Within DFT-PBEsol, intermetallic PtPdNi2 (R3m) (remark: without LO-TO splitting) is found to have a highest optical phonon frequency at Γ of 263 cm^-1.